formula & symmetry & case & functional & remark & substitutional energy [eV] \\
\hline
B2 RuAl & Pm-3m & Pt substituting for Al, 1 in 16 & TM & - & 1.84 \\
rhombohedral scandium germanide Sc₃Ge₂ & R-3 & Ti dopant on a Sc site (13-fold site), 1 in every 18 substituted & PET-OMat-S (machine-learned potential) & - & 0.50 \\
tetradymite-type Bi₂Te₂Se & R-3m & Sc dopant on a Bi site, 1 in every 14 substituted & LDA & doubtful: it includes the strain energy of another functional's geometry & -2.68 \\
rhombohedral barium strontium ruthenium oxide Ba₂SrRuO₆ & R-3 & S dopant on an O site, 1 in every 18 substituted & LDA & not the ground state; doubtful: it includes the strain energy of another functional's geometry & 2.74 \\
monoclinic mercury zinc telluride Hg₃Zn₄Te₇ & Cm & Cd dopant on a Zn site (site 4 of 4), 1 in every 12 substituted & LDA & doubtful: it includes the strain energy of another functional's geometry & 0.05 \\
ScRhAu2 & P4/mmm & Hf substituting for Sc, 1 in 8 & SevenNet-0 (machine-learned potential) & - & 0.13 \\
monoclinic magnesium lanthanum nickel arsenide MgLaNi₂As₂ & C2/m & In dopant on a Mg site, 1 in every 4 substituted & PET-OMat-S (machine-learned potential) & - & 1.38 \\
tetragonal titanium tungsten platinum silicide TiWPt₂Si₄ & P4/mmm & Nb dopant on a Ti site, 1 in every 4 substituted & r2SCAN+D3(BJ) & - & 0.40 \\